Compound & Functional & Fermi level at 300 K [eV] & Acceptor level [eV] & Log10 of the compensating charge per cm³ & Supersaturation [eV] \\
\hline
aluminum-doped GeO$_{2}$ with a dopant concentration of 10^17.5 cm⁻³, grown at 475 °C and anion share 1 & VASP (PBEsol with hybrid band edges) & 0.636 & 0.313 & 17.2 & 0.262 \\